CoCl₂ (cobalt chloride), two-dimensional (2D) nanosheet | hybrid DFT (HSE06) | electron affinity: 4.01 eV
SeTeW, two-dimensional (2D) nanosheet, biaxial strain ε_∥ = +2% | MS2 (remark: doubtful) | electron affinity: 3.56 eV
ordered W₀.₅Mo₀.₅S₂, two-dimensional (2D) nanosheet, biaxial strain ε_∥ = +1% | DFT (PBE) | electron affinity: 4.26 eV
ordered PbSnI₃.₅Br₀.₅, two-dimensional (2D) nanosheet, biaxial strain ε_∥ = +2% | DFT (PBEsol) (remark: doubtful) | electron affinity: 4.08 eV
Bi₂S₃ (bismuth sulfide), two-dimensional (2D) nanosheet, biaxial strain ε_∥ = -1% | PBE0@PBE | electron affinity: 4.71 eV
ZrS₂ (zirconium sulfide), two-dimensional (2D) nanosheet, fixed ZrSe₂ cell | PBE+SOC | electron affinity: 5.16 eV
NaAlI₄ (sodium aluminum iodide), two-dimensional (2D) nanosheet | RPBE | electron affinity: 4.13 eV
ordered Bi₂S₁.₅Te₁.₅, two-dimensional (2D) nanosheet | hybrid DFT (HSE06) | electron affinity: 4.86 eV